Compound, Case, Method, Remark, "log10 of the site-normalized net reaction rate in s⁻¹ at 150 °C, with competing channels neglected", "log10 of the site-normalized net reaction rate in s⁻¹ at 250 °C, with competing channels neglected", "log10 of the site-normalized net reaction rate in s⁻¹ at 350 °C, with competing channels neglected", "log10 of the site-normalized net reaction rate in s⁻¹ at 450 °C, with competing channels neglected"
"methylated amorphous SiO2 (a model of SiOCH), with 2.8 Si-CH3 and 1.4 OH per nm²", "reaction CH3O3S* + H2 → MeSO3H + H* at a full inhibitor layer of methanesulfonic acid (bound by MeSO3H + OH* → CH3SO3* + H2O; 0.7 per nm²), 1.45 nm² cell, gas at 10 Pa", transition-state theory on HSE06-D3(BJ)//r²SCAN+rVV10, r2SCAN+rVV10 missed its lab check on layers' densities and losses; one patch of a glass that a learned potential made; the slab may have a lower form, -18.5, -14.6, -12.0, -10.0